Calculated properties

Pt (Fm-3m), S in an interstitial position, lowest-energy site, S coordinated by 4 Pt | r²SCAN (remark: run without spin, though r2SCAN would give the crystal moments) | d_min(S-Pt) 2.10 angstrom | shortest distance from S to any Pt site of the undistorted host lattice 1.71 angstrom